the loss of one H atom from adsorbed CH2CNC to the Ru(10-15) surface, leaving CHCNC* and H* was studied in harmonic transition-state theory on rev-vdW-DF2 (remark: this method missed its lab check on barriers), where its log10 kf(200 °C) in s⁻¹ equals 5.4, its log10 kf(300 °C) in s⁻¹ equals 6.8, its log10 kf(400 °C) in s⁻¹ equals 7.8 and its log10 of the site-normalized backward rate constant in s⁻¹ at unit coverages, 300 °C equals 5.0.
the reaction MoH2Cp2* → MoHCp2* + H* on Mo(110) precovered with 4.6 H per nm² (surface cell area 1.75 nm²) was studied in harmonic transition-state theory on r2SCAN+rVV10//rev-vdW-DF2 (remark: the same calculation in rev-vdW-DF2 missed its lab check on clean surfaces' barriers; may be too fast, as any rise to the separated fragments isn't counted), where its log10 kf(200 °C) in s⁻¹ equals 10.2, its log10 kf(300 °C) in s⁻¹ equals 10.8, its log10 kf(400 °C) in s⁻¹ equals 11.2 and its log10 of the probability of reaction per impinging gas molecule at 300 °C, provided the layer does not block it equals 0.0.